First-principles data

[r2SCAN+SOC] (10-10) SrAu3 surface (R-3m), 12.1 Å thin film: computed VBM–CBM gap = 0.0 eV
[PET-MAD-S 1.6 (machine-learned potential)] Ti6CuGa2 (P-62m) (remark: without LO-TO splitting): highest-frequency Γ mode without LO–TO splitting = 269 cm-1
[r2SCAN+SOC] GaBPSb (Cm), Si incorporated on the Sb sublattice (site 3 of 3), sublattice concentration 1/6: D(E) averaged from about 0.4 eV below to about 0.4 eV above EF = 0.076 states/eV per atom
[PET-OMAD-S (machine-learned potential)] NbMoS2Se2 (Imm2), neutral Nb vacancy (next to 4 S and 2 Se), 24-atom supercell, referenced to the pure elements (remark: doubtful: it includes the strain energy of another functional's geometry): E_form = 5.4 eV
[r2SCAN+SOC] BaPd3Ga2 (P6/mmm), Au incorporated on the Pd sublattice, sublattice concentration 1/18: D(E) averaged from about 0.4 eV below to about 0.4 eV above EF = 0.351 states/eV per atom
[r2SCAN meta-GGA] Co4PdAl5 (P4/mmm), (110) surface, 6.0 Å film: net magnetic moment μ = 0.3 μB/atom
[MS-PBEl] Mg3N2 (Ia-3), Co incorporated on the Mg sublattice, sublattice concentration 1/24: net spin magnetic moment per cell = 3 Bohr magnetons, maximum atom-resolved spin moment = 2.424 Bohr magnetons
[PBEsol+DMFT] Pd5Ni2 (I4/mmm), (100) surface, 4.0 Å film: computed VBM–CBM gap = 0.0 eV
[r2SCAN meta-GGA] Fe3O4 (Amm2), Ni incorporated on the Fe sublattice (site 1 of 2), sublattice concentration 1/18 (remark: doubtful: the cells may differ in a second way, such as a distortion that only some of them made, so their differences needn't come from the stated change): mean dopant–neighbour distance over the 6 closest atoms = 2.133 Å
[GGA-PBEsol] (001) NiWO4 surface (P21/c), 10.0 Å thin film: computed VBM–CBM gap = 0.5 eV [experimental value: bulk NiWO4 (wolframite, P2/c): band gap 2.97 eV]
[vdW-DF3-opt1] (10-11) Rh3Al4 surface (R-3m), 10.7 Å thin film: work function Φ = 4.3 eV
[GGA-PBEsol] Fe3Ga2, thin film exposing the (10-11) face, approximately 8 Å thick, with Cu on the outermost Fe sites: net magnetic moment μ = 0.9 μB/atom
[TASK] Mn2IrCo2CuAl2 (P-4m2): net magnetic moment μ = 1.2 μB/atom
[mBEEF] Al3B3As4Sb2 (P3m1), S substituting for As (site 2 of 4), 1 in 12 (remark: doubtful: it includes the strain energy of another functional's geometry): substitution energy E_sub = 0.2 eV
[r2SCAN+rVV10] Cr2Ga2SeS5 (Cm): net magnetic moment μ = 0.6 μB/atom
[GGA-PBEsol] Cd3HgS4 (Amm2): Debye characteristic temperature from elastic data = 146.6 K